Task: estimate the DD-PBE0 on HSE06 geometries result for the Al-Y pair (Al_{La}–Y_{La}) in A-La2O3 (charge +1, spin 1/2, about C1 symmetry, nucleus: La with 7 O at 2.34 to 2.84 Å, 4.62 Å from the atom with the most spin) (remark: a lower, rearranged state exists; the isotropic part lacks core polarization).
Answer: isotropic ¹³⁹La hyperfine coupling a 21.2 MHz and axial ¹³⁹La hyperfine coupling b (A∥ = a + 2b) 5.16 MHz